Relaxed structures from a DFT study of In on Al's site near the interface of amorphous Al2O3 on amorphous InGa3Zn2O8

They can include metastable forms and reference structures, such as a clean host or a free molecule. Learned potentials proposed many of the starting structures, and made any amorphous part.

A periodic cell (Al51Ga30In11O158Zn20, charge -1, net moment 1 μB), relaxed in HSE06:
270
Lattice="11 0 0 0 11 0 0 0 25.3497" pbc="T T T"
Ga 8.367 3.946 0.213
O 7.869 9.371 0.194
O 0.274 9.901 0.254
In 2.516 3.904 0.415
Zn 7.559 0.321 0.702
Zn 3.583 0.682 0.675
O 5.589 7.192 0.652
Ga 5.532 5.245 0.944
Ga 9.58 9.086 0.91
Ga 3.436 7.344 0.981
O 3.677 5.474 1.107
O 8.95 5.504 1.108
O 5.776 3.196 1.186
In 10.983 6.191 1.24
O 1.509 7.722 1.164
O 8.986 2.865 1.574
O 0.333 0.979 1.732
O 2.965 2.301 1.664
Zn 10.932 2.868 1.664
O 3.279 10.102 1.716
Zn 1.426 9.714 1.879
O 8.977 10.551 2.107
O 6.277 0.362 2.171
O 0.766 4.473 2.313
O 9.868 7.804 2.303
Ga 6.04 2.106 2.604
Zn 8.292 6.414 2.738
O 3.933 7.815 2.746
O 5.982 5.534 2.768
O 7.238 8.014 3.04
Ga 10.267 0.383 3.143
Zn 8.722 3.651 3.281
Ga 5.614 7.305 3.337
Ga 3.845 9.868 3.433
Ga 2.828 2.026 3.453
In 7.284 10.017 3.454
O 0.368 9.842 3.576
O 4.651 2.548 3.844
O 0.937 6.731 3.842
O 7.283 2.46 3.911
Zn 4.772 4.588 3.9
Ga 10.701 8.083 3.942
O 2.866 0.351 4.105
Ga 1.266 4.818 4.062
O 9.992 1.88 4.245
O 8.699 5.251 4.264
Zn 2.785 7.142 4.287
O 5.419 9.731 4.352
O 1.76 2.964 4.564
O 3.096 5.228 4.641
O 8.659 10.694 4.892
O 2.961 8.917 5.002
Zn 1.602 10.339 5.104
Ga 8.293 1.53 5.193
O 5.161 7.214 5.153
Ga 5.468 2.458 5.557
O 5.9 4.265 5.597
O 10.019 8.025 5.611
O 0.512 4.711 5.795
Zn 10.688 2.918 5.869
Ga 4.624 8.849 5.953
O 6.63 1.137 6.066
In 7.809 4.994 6.163
Zn 4.813 5.851 6.418
O 8.728 2.878 6.472
In 2.419 3.879 6.533
Zn 10.742 6.348 6.566
O 4.034 2.458 6.723
In 9.115 9.59 6.675
O 0.572 10.307 6.678
O 4.551 10.442 6.959
O 7.093 9.169 7.187
O 0.94 2.484 7.433
O 9.171 5.752 7.438
Ga 6.322 10.821 7.374
O 1.312 7.082 7.462
Zn 1.499 0.622 7.739
O 3.618 5.108 7.728
O 6.319 5.995 7.658
O 4.232 8.05 7.762
Ga 0.848 8.774 7.773
O 8.828 0.272 8.059
Ga 4.441 1.938 8.432
In 8.041 2.246 8.468
O 10.107 8.896 8.477
Ga 3.874 9.794 8.636
O 6.13 1.191 8.67
Zn 2.883 6.729 8.664
In 6.189 7.828 8.755
O 3.158 0.736 8.852
O 2.051 9.525 8.888
Ga 5.474 4.839 8.971
Ga 0.382 2.745 9.229
O 7.141 4.006 9.151
Zn 8.789 5.14 9.202
O 9.655 3.236 9.491
O 5.505 9.722 9.582
O 0.261 0.874 9.687
O 4.509 3.302 9.652
O 1.673 3.961 9.76
Ga 9.597 10.943 9.753
Ga 9.491 7.934 9.912
O 4.889 6.307 9.976
O 7.773 7.345 9.991
Zn 1.939 0.042 10.327
O 10.066 6.253 10.317
Zn 6.32 0.257 10.535
O 8.236 1.024 10.56
O 2.145 6.954 10.593
Ga 3.094 3.345 10.82
O 9.784 9.493 10.992
In 0.77 5.423 11.054
O 3.015 9.801 11.303
O 2.485 1.726 11.491
In 9.162 2.615 11.642
Zn 7.851 6.324 11.738
O 0.074 3.488 11.839
Ga 4.445 6.364 11.766
Ga 2.208 8.3 11.879
O 3.571 4.66 12.048
O 5.359 0.997 12.069
O 8.273 4.479 12.221
O 6.085 6.89 12.444
Zn 3.709 0.139 12.501
Ga 1.134 1.505 12.789
Ga 9.853 9.122 12.835
O 10.331 1.144 12.873
O 3.505 7.483 12.974
O 8.511 7.847 12.981
O 0.667 8.459 13.016
O 0.694 5.852 13.101
Ga 6.207 1.827 13.423
O 2.018 0.025 13.512
O 8.041 2.103 13.627
Ga 6.752 8.221 13.571
O 5.97 3.638 13.693
In 0.093 4.093 13.843
Zn 4.084 4.1 13.791
O 6.584 10.016 13.825
Al 7.745 4.11 13.862
O 1.581 2.724 14.041
Al 0.751 7.145 14.235
O 9.697 10.031 14.44
Ga 9.438 0.953 14.583
O 9.33 4.103 14.797
O 7.436 5.653 14.809
Al 3.761 7.509 14.803
O 4.213 5.71 15.026
O 5.546 1.351 15.146
O 5.765 7.63 15.131
O 3.406 9.293 15.121
Al 2.043 10.462 15.151
O 2.11 6.813 15.26
O 10.353 7.252 15.289
Al 6.498 10.83 15.35
O 3.362 3.442 15.586
Al 5.862 5.818 15.679
Al 8.8 6.435 15.715
O 10.548 1.972 15.84
Al 1.575 2.527 15.84
O 8.083 0.383 15.946
Al 2.604 5.161 15.901
Al 9.972 8.969 15.908
O 0.943 4.301 15.983
O 0.699 9.637 16.035
O 2.321 0.936 16.074
O 8.313 8.168 16.117
Al 4.854 2.686 16.2
Al 9.746 3.517 16.48
O 5.854 4.135 16.509
O 5.782 9.795 16.556
Al 6.641 8.208 16.776
Al 4.116 9.342 16.762
O 8.998 5.193 17.017
O 8.102 2.863 17.078
O 4.109 7.637 17.053
O 6.698 6.376 17.237
Al 7.335 4.443 17.43
Al 8.029 1.184 17.527
O 2.682 5.326 17.646
O 4.404 1.92 17.684
O 2.947 10.182 17.653
O 1.639 2.558 17.796
Al 1.193 9.618 17.773
Al 2.77 1.008 17.93
O 10.283 9.116 18.134
O 10.407 3.468 18.217
Al 2.942 6.993 18.184
O 1.479 7.96 18.25
Al 1.262 4.357 18.287
O 6.617 0.587 18.377
O 9.473 0.821 18.481
O 6.945 8.54 18.503
O 0.988 0.212 18.591
Al 0.035 1.811 18.554
O 0.188 5.746 18.565
Al 9.543 5.086 18.973
Al 7.331 6.843 18.981
Al 10.834 7.445 18.972
O 7.575 4.8 19.143
O 9.076 6.88 19.142
Al 5.222 1.531 19.236
Al 9.568 10.26 19.351
Al 6.465 10.036 19.455
O 4.788 9.355 19.637
O 3.479 0.923 19.685
O 3.54 6.816 19.811
O 6.046 2.9 20.142
O 1.943 4.273 20.059
O 6.034 6.447 20.13
O 8.079 10.126 20.237
O 0.571 1.898 20.262
Al 1.087 0.152 20.483
Al 6.218 4.697 20.546
Al 4.985 7.843 20.641
O 2.183 9.736 20.594
O 5.794 0.454 20.654
O 9.88 4.698 20.683
O 0.289 7.479 20.686
Al 3.857 10.453 20.69
Al 3.02 5.494 20.825
O 10.544 10.328 20.781
Al 1.396 3.05 21.236
O 4.441 4.583 21.379
Al 6.661 1.812 21.492
Al 0.145 5.818 21.549
Al 1.819 8.149 21.538
O 6.355 8.658 21.529
O 1.902 6.256 21.948
O 3.685 8.244 21.888
Al 7.718 9.607 21.893
O 8.336 2.356 21.965
O 7.266 4.878 22.04
Al 8.95 4.221 22.142
O 2.765 2.453 22.247
O 1.101 0.403 22.276
O 0.516 3.999 22.396
O 3.994 10.942 22.486
Al 10.722 10.185 22.595
Al 4.212 3.384 22.659
O 9.193 9.065 22.716
O 7.2 0.124 22.846
O 5.703 2.455 22.845
O 9.864 6.032 22.767
Al 2.566 0.833 23.045
O 0.904 8.83 23.032
Al 6.647 5.781 23.438
O 5.085 6.416 23.354
Al 8.536 1.395 23.465
Al 9.331 7.479 23.54
Al 4.291 7.928 23.483
Al 5.464 10.829 23.509
O 10.027 0.491 23.863
O 9.322 3.755 23.925
O 7.652 7.13 24.007
Al 0.086 3.971 24.066
O 5.476 9.16 24.105
O 4.099 3.492 24.412
O 2.962 8.034 24.627
O 2.147 0.562 24.693
Al 5.755 2.596 24.767
O 6.691 4.605 24.821
Al 1.127 8.396 24.775
O 5.16 0.871 24.892
O 7.573 1.92 24.859
O 0.964 5.158 25
O 10.344 7.709 24.973
Al 6.655 8.208 25.041
O 0.559 2.597 25.062
Al 0.438 0.757 25.22

A periodic cell (Al103Ga60In21O316Zn40), relaxed in HSE06:
540
Lattice="11 11 0 -11 11 0 0 0 25.3497" pbc="T T T"
Ga -2.635 3.922 0.213
O -3.14 9.358 0.219
O 7.86 9.363 0.219
Ga -2.634 14.936 0.218
O 0.273 9.894 0.268
O 0.271 20.899 0.271
In 2.528 3.896 0.398
In 2.523 14.896 0.397
O -5.391 7.186 0.709
O 5.605 7.192 0.694
Zn -3.473 11.302 0.691
Zn 7.522 11.306 0.692
Zn -7.415 11.684 0.671
Zn 3.582 11.686 0.668
Ga -1.422 9.08 0.917
Ga -5.461 16.243 0.943
Ga 5.535 16.237 0.946
Ga -1.424 20.085 0.922
Ga 3.433 7.331 0.984
Ga 3.428 18.328 0.985
O -2.059 5.479 1.134
O 3.681 5.464 1.118
O -2.065 16.492 1.143
O 3.678 16.462 1.119
In -0.031 6.183 1.232
O 1.506 7.71 1.174
O -5.217 14.189 1.193
O 5.776 14.185 1.194
In -0.034 17.188 1.232
O 1.502 18.714 1.178
O -2.014 2.849 1.588
O -2.021 13.861 1.596
O 0.338 0.99 1.731
Zn -0.065 2.879 1.654
O -7.727 10.124 1.742
O 3.275 10.126 1.742
O 0.333 11.989 1.726
O -8.036 13.307 1.671
O 2.96 13.307 1.671
Zn -0.072 13.878 1.652
Zn -9.57 9.696 1.883
Zn 1.433 9.694 1.878
O -2.027 10.537 2.132
O 8.971 10.542 2.137
O -4.723 11.357 2.188
O 6.274 11.358 2.191
O 0.735 4.484 2.344
O -1.132 7.794 2.318
O 0.726 15.485 2.343
O -1.134 18.8 2.323
Ga -4.956 13.101 2.608
Ga 6.037 13.102 2.612
Zn -2.706 6.412 2.75
O -7.078 7.816 2.749
O 3.923 7.821 2.749
O -5.02 5.514 2.782
O -5.019 16.523 2.779
Zn -2.707 17.421 2.764
O -3.759 8 3.094
O 7.236 8.009 3.096
Ga -0.721 11.384 3.123
Ga 10.279 11.389 3.127
Zn -2.311 3.668 3.264
Ga -5.395 7.292 3.313
Ga 5.603 7.298 3.321
Zn -2.32 14.684 3.27
Ga -7.159 9.885 3.452
Ga 3.841 9.888 3.453
In -3.719 10.006 3.46
In 7.278 10.014 3.469
Ga -8.178 13.026 3.456
Ga 2.818 13.028 3.455
O 0.367 9.841 3.579
O 0.366 20.845 3.587
O 0.943 6.737 3.895
O -6.349 13.547 3.851
O -3.721 13.454 3.93
O 4.646 13.549 3.855
O 7.276 13.454 3.93
Zn -6.237 15.581 3.893
Zn 4.761 15.586 3.903
O 0.937 17.738 3.896
Ga -0.297 8.085 3.951
Ga -0.301 19.089 3.957
Ga 1.26 4.826 4.078
O -8.136 11.364 4.138
O 2.859 11.367 4.135
Ga 1.25 15.828 4.076
O -1.001 1.839 4.28
O -2.306 5.24 4.283
Zn 2.797 7.146 4.296
O -0.997 12.831 4.277
O -2.312 16.249 4.3
Zn 2.793 18.142 4.291
O -5.586 9.748 4.373
O 5.409 9.763 4.384
O 1.76 2.965 4.576
O 1.752 13.963 4.575
O 3.099 5.22 4.66
O 3.09 16.217 4.66
O -2.39 10.678 4.938
O 8.613 10.679 4.946
O -8.05 8.922 5.01
O 2.947 8.929 5.013
O -5.866 7.212 5.143
O 5.125 7.23 5.145
Zn -9.409 10.342 5.111
Zn 1.585 10.347 5.107
Ga -2.7 12.523 5.199
Ga 8.296 12.523 5.202
O -0.978 8.032 5.624
Ga -5.525 13.464 5.556
Ga 5.47 13.461 5.559
O -5.095 15.268 5.608
O 5.895 15.268 5.615
O -0.98 19.031 5.632
O 0.519 4.704 5.821
O 0.512 15.701 5.818
Zn -0.305 2.912 5.87
Zn -0.297 13.902 5.858
Ga -6.391 8.844 5.952
Ga 4.602 8.861 5.963
O -4.362 12.165 6.108
O 6.634 12.163 6.108
In -3.201 4.984 6.173
In -3.194 15.983 6.202
Zn 4.808 5.858 6.399
Zn 4.797 16.864 6.424
O -2.261 2.866 6.486
In 2.428 3.867 6.53
O -2.249 13.862 6.485
In 2.428 14.872 6.518
Zn -0.26 6.347 6.57
Zn -0.26 17.343 6.578
In -1.887 9.586 6.689
In 9.106 9.582 6.701
O 0.562 10.313 6.686
O -6.954 13.457 6.733
O 4.042 13.459 6.738
O 0.572 21.303 6.695
O -6.456 10.434 6.968
O 4.532 10.452 6.984
O -3.902 9.178 7.228
O 7.086 9.183 7.224
O 0.947 2.478 7.448
O -1.838 5.747 7.433
Ga -4.692 10.819 7.369
Ga 6.301 10.826 7.378
O 0.957 13.475 7.449
O 1.309 7.085 7.474
O -1.82 16.734 7.465
O 1.309 18.073 7.482
O -4.694 17.02 7.645
O 3.627 5.103 7.723
O -4.699 6.006 7.664
O 3.605 16.1 7.734
O -6.78 8.042 7.767
O 4.216 8.063 7.78
Ga 0.845 8.776 7.777
Zn -9.512 11.614 7.761
Zn 1.501 11.599 7.777
Ga 0.845 19.765 7.782
O -2.142 11.274 8.071
O 8.854 11.267 8.085
Ga -6.556 12.925 8.439
Ga 4.445 12.943 8.447
O -0.895 8.891 8.48
In -2.96 13.221 8.467
In 8.044 13.229 8.472
O -0.895 19.868 8.482
Ga -7.136 9.782 8.641
Zn 2.884 6.725 8.666
Ga 3.862 9.803 8.665
O -4.874 12.166 8.689
O 6.128 12.186 8.69
Zn 2.863 17.709 8.696
In -4.827 7.829 8.771
In 6.175 7.83 8.771
O -8.957 9.52 8.902
O 2.03 9.573 8.883
O -7.845 11.729 8.854
O 3.159 11.76 8.895
Ga -5.55 15.837 8.936
O -3.875 14.995 9.045
Ga 5.458 15.844 8.965
O -3.873 3.996 9.103
Ga 0.384 2.749 9.243
Zn -2.222 5.139 9.2
Ga 0.366 13.749 9.216
Zn -2.217 16.125 9.229
O -1.349 3.229 9.489
O -1.357 14.218 9.523
O -5.522 9.705 9.611
O 5.489 9.718 9.611
O -6.494 14.297 9.647
O 0.267 0.875 9.697
O 0.257 11.885 9.702
O 4.488 14.317 9.656
O 1.675 3.963 9.762
Ga -1.398 10.938 9.767
Ga 9.602 10.951 9.784
O 1.603 14.965 9.841
Ga -1.512 7.93 9.914
Ga -1.513 18.925 9.925
O -6.14 6.308 9.977
O 4.883 6.296 9.967
O -3.228 7.332 9.978
O -3.23 18.333 9.98
O -0.929 6.249 10.293
Zn -9.05 11.039 10.344
Zn 1.936 11.086 10.374
O -0.953 17.246 10.371
O 2.132 6.966 10.579
Zn -4.701 11.242 10.555
Zn 6.31 11.256 10.551
O -2.777 12.002 10.559
O 8.234 12.029 10.566
O 2.096 17.923 10.632
Ga 3.095 3.341 10.824
Ga 3.079 14.367 10.83
O -1.215 9.489 10.988
O -1.208 20.49 10.995
In 0.768 5.431 11.059
In 0.727 16.42 11.169
O -8.001 9.781 11.323
O 2.996 9.823 11.321
O -8.52 12.72 11.483
O 2.446 12.78 11.54
In -1.831 2.625 11.652
Zn -3.145 6.336 11.745
In -1.863 13.572 11.671
Zn -3.153 17.305 11.744
O 0.072 3.511 11.836
Ga 4.456 6.354 11.764
Ga 4.449 17.37 11.78
Ga 2.213 8.3 11.88
Ga 2.202 19.28 11.909
O 3.581 4.653 12.044
O -0.034 14.537 11.992
O -5.652 11.998 12.083
O 5.34 12.015 12.058
O 3.556 15.677 12.05
O -2.733 4.488 12.195
O -2.792 15.441 12.156
O -4.912 6.908 12.428
O 6.09 6.897 12.427
Zn -7.287 11.109 12.528
Zn 3.706 11.148 12.534
O -0.666 1.153 12.845
Ga 1.139 1.498 12.794
Ga -1.139 9.134 12.846
Ga 1.101 12.551 12.842
Ga -1.139 20.094 12.845
O -0.679 12.08 12.853
O 3.517 7.482 12.956
O -2.485 7.859 12.963
O 0.678 8.473 13.014
O 3.497 18.464 12.992
O -2.493 18.844 12.963
O 0.628 19.311 12.994
O 0.696 5.87 13.095
O 0.617 16.637 13.286
Ga -4.793 12.838 13.434
Ga 6.203 12.845 13.408
Ga 6.755 8.24 13.546
O -9.004 10.999 13.503
O 2.025 11.096 13.54
Ga -4.244 8.224 13.579
O -2.952 13.094 13.624
O 8.041 13.113 13.6
O -4.995 14.648 13.706
O 5.976 14.655 13.653
Al 0.061 15.046 13.708
Al -3.252 4.125 13.845
O -4.418 10.02 13.817
O 6.581 10.035 13.79
Zn -6.883 15.101 13.787
Al -3.168 15.079 13.844
Zn 4.108 15.142 13.787
In 0.12 4.104 13.855
O 1.604 2.722 14.026
O 1.304 13.86 14.082
Al 0.761 7.156 14.241
Al 0.704 18.047 14.277
O 9.728 10.042 14.42
O -1.292 10.016 14.456
Ga -1.538 11.938 14.606
Ga 9.442 11.96 14.564
O -1.448 15.013 14.608
O -1.665 4.118 14.777
O -3.569 5.659 14.794
Al -7.255 7.499 14.84
Al 3.782 7.508 14.793
O -3.474 16.606 14.799
O 4.244 5.713 15.012
O 4.205 16.706 15.035
O -5.234 7.628 15.125
O 5.798 7.618 15.1
O -7.599 9.297 15.111
O 3.416 9.3 15.092
O -5.446 12.35 15.146
O 5.533 12.36 15.117
O 2.134 6.815 15.244
Al -8.954 10.471 15.159
Al 2.049 10.469 15.162
O -0.637 7.246 15.292
Al -4.494 10.829 15.349
Al 6.497 10.842 15.323
O 2.092 17.785 15.269
O -0.66 18.292 15.329
O 3.312 14.427 15.516
O 3.386 3.448 15.575
Al -5.086 16.796 15.632
Al -5.142 5.816 15.676
Al -2.194 6.424 15.704
O -0.454 1.983 15.806
Al 1.601 2.54 15.831
Al -2.219 17.507 15.761
Al 2.63 5.166 15.892
Al -1.023 8.958 15.936
O -2.905 11.371 15.933
O 8.084 11.392 15.917
O -0.428 12.902 15.904
Al 1.48 13.514 15.856
Al 2.562 16.128 15.897
Al -1.017 20.01 15.927
O 0.971 4.31 15.953
O 0.714 9.625 16.028
O 0.706 20.668 16.044
O -2.688 8.153 16.103
O -8.658 11.948 16.064
O 2.316 11.959 16.055
O 0.874 15.279 16.113
O -2.697 19.242 16.099
Al -6.124 13.697 16.199
Al 4.814 13.689 16.177
Al -1.105 14.574 16.403
Al -1.272 3.511 16.469
O 5.779 9.805 16.524
O -5.113 15.139 16.5
O 5.84 15.124 16.484
O -5.214 9.793 16.552
Al 4.117 9.352 16.741
Al -4.356 8.201 16.763
Al 6.634 8.225 16.756
Al -6.882 9.349 16.751
O -1.937 16.184 16.938
O -2.013 5.184 17.006
O -6.912 7.639 17.016
O 4.128 7.647 17.033
O -2.823 13.872 16.966
O 8.091 13.858 17.061
O -4.315 6.367 17.233
O -4.222 17.388 17.17
Al -3.682 4.436 17.424
Al -3.592 15.421 17.371
Al -2.935 12.214 17.493
Al 8.028 12.18 17.511
O 2.693 5.333 17.637
O 2.945 10.192 17.624
O 2.702 16.31 17.635
O -8.04 10.193 17.652
O -6.588 12.94 17.681
O 4.398 12.928 17.669
O 1.643 2.566 17.784
Al 1.196 9.616 17.767
O 1.635 13.533 17.812
Al 1.206 20.626 17.778
Al -8.218 12.021 17.928
Al 2.764 12.017 17.925
O -0.726 9.107 18.103
O -0.712 20.125 18.119
O -0.597 3.463 18.199
Al 2.958 7 18.173
O 1.487 7.959 18.245
O -0.597 14.467 18.229
Al 2.943 17.98 18.169
O 1.486 18.963 18.238
Al 1.276 4.36 18.286
O -4.361 11.62 18.347
Al 1.258 15.344 18.254
O 6.614 11.583 18.359
O -4.053 8.54 18.485
O 6.931 8.534 18.485
O -1.536 11.816 18.494
O 9.473 11.818 18.468
Al 0.037 1.813 18.553
O 0.189 5.738 18.554
O -10.002 11.22 18.59
O 0.98 11.195 18.595
Al 0.023 12.805 18.557
O 0.211 16.744 18.585
Al -3.654 17.835 18.943
Al -1.459 5.078 18.964
Al -3.668 6.841 18.972
Al -0.162 7.436 18.962
Al -1.432 16.068 18.963
Al -0.155 18.444 18.959
O -3.429 4.795 19.135
O -1.922 6.874 19.128
O -3.396 15.792 19.089
O -1.911 17.873 19.088
Al 5.222 12.534 19.224
Al -5.761 12.551 19.227
Al -1.442 10.246 19.344
Al 9.568 10.258 19.346
Al 6.466 10.04 19.436
Al -4.524 10.064 19.403
O 4.795 9.353 19.639
O -6.184 9.361 19.65
O -7.503 11.934 19.678
O 3.49 11.917 19.671
O 3.555 6.813 19.799
O 3.548 17.816 19.796
O 1.953 15.258 20.045
O 1.954 4.271 20.052
O 6.053 6.44 20.097
O -4.958 6.452 20.13
O -4.937 13.913 20.138
O 6.04 13.904 20.137
O -2.934 10.088 20.23
O 8.076 10.105 20.227
O 0.575 1.902 20.26
O 0.563 12.883 20.269
Al 1.076 11.139 20.483
Al -9.911 11.155 20.483
Al -4.763 15.7 20.526
Al 6.217 15.701 20.544
Al -6.008 7.844 20.65
Al 4.997 7.836 20.632
O -8.805 9.743 20.593
O 2.188 9.732 20.597
O -5.183 11.467 20.635
O 5.805 11.455 20.645
O -1.121 4.696 20.679
O 0.291 7.475 20.676
Al -7.129 10.466 20.682
Al 3.861 10.454 20.684
O -1.127 15.711 20.685
O 0.28 18.5 20.679
Al 3.029 5.495 20.817
O -0.465 10.306 20.776
Al 3.017 16.489 20.804
O -0.457 21.334 20.776
Al 1.405 3.052 21.233
Al 1.393 14.049 21.224
O 4.454 4.594 21.381
O 4.443 15.594 21.387
Al 0.145 5.816 21.542
Al 1.822 8.142 21.535
O 6.356 8.631 21.548
Al -4.33 12.822 21.487
Al 6.658 12.818 21.483
Al 0.139 16.829 21.533
Al 1.819 19.148 21.532
O -4.664 8.62 21.606
O 1.904 6.251 21.939
O -7.321 8.222 21.892
O 3.69 8.221 21.885
Al -3.295 9.583 21.892
Al 7.716 9.593 21.887
O 1.894 17.252 21.925
O -3.736 4.876 22.043
O -2.657 13.352 21.979
O 8.333 13.351 21.97
O -3.726 15.881 22.032
Al -2.05 4.219 22.141
Al -2.04 15.22 22.147
O 2.76 13.445 22.243
O -8.227 13.453 22.245
O -9.896 11.402 22.277
O 1.093 11.382 22.28
O 0.52 3.996 22.393
O 0.506 14.989 22.39
O -6.994 10.941 22.482
O 3.996 10.937 22.485
Al -0.284 10.166 22.592
Al -0.277 21.182 22.59
O -1.814 9.055 22.72
Al -6.778 14.386 22.653
Al 4.209 14.378 22.651
O -1.807 20.065 22.717
O -1.13 6.028 22.768
O 5.701 13.447 22.844
O -5.289 13.455 22.845
O -1.122 17.038 22.772
O -3.799 11.107 22.853
O 7.202 11.108 22.853
O 0.899 8.812 23.035
Al -8.428 11.83 23.04
Al 2.56 11.824 23.037
O 0.903 19.827 23.037
Al -4.354 5.772 23.445
O -5.919 6.408 23.426
O 5.09 6.41 23.404
Al -4.345 16.774 23.437
Al -1.673 7.47 23.542
Al -6.712 7.925 23.488
Al 4.29 7.922 23.483
Al -5.533 10.812 23.515
Al 5.464 10.82 23.509
Al -2.471 12.366 23.465
Al 8.53 12.374 23.462
Al -1.667 18.48 23.54
O -1.676 3.761 23.931
O -0.974 11.477 23.872
O 10.03 11.486 23.868
O -1.677 14.777 23.941
O -3.344 7.113 24.029
O -3.341 18.122 24.019
Al 0.088 3.971 24.061
O -5.541 9.154 24.144
O 5.47 9.153 24.119
Al 0.088 14.974 24.06
O -6.892 14.484 24.411
O 4.101 14.478 24.41
O 2.963 8.029 24.637
O 2.958 19.028 24.64
O -8.848 11.56 24.692
O 2.148 11.561 24.692
O -4.31 4.587 24.828
Al 1.125 8.386 24.777
Al -5.235 13.592 24.764
Al 5.759 13.592 24.764
O -4.306 15.596 24.826
Al 1.124 19.393 24.779
O -5.826 11.864 24.9
O 5.175 11.86 24.903
O -3.418 12.912 24.866
O 7.579 12.916 24.863
O 0.967 5.151 25.01
O -0.662 7.701 24.985
Al 6.651 8.197 25.044
O 0.966 16.153 25.012
O -0.663 18.709 24.987
O 0.565 2.599 25.063
Al -4.352 8.191 25.052
O 0.56 13.599 25.062
Al 0.44 0.756 25.214
Al 0.436 11.754 25.212
